Calculations on CN adsorbed on Mo(321) precovered with 9.0 C per nm² (1.11 nm² cell) with rev-vdW-DF2 (remark: the surface itself rearranges; the layer rearranges into a higher form than its reference, and a lower one may exist; the search may have missed a lower arrangement of the layer; may include a further rebuilding of the surface) yield a closest C(ads)–Mo(surf) contact of 2.09 angstrom, a closest N(ads)–Mo(surf) contact of 2.16 angstrom and a d(C–N) in the adsorbate of 1.25 angstrom.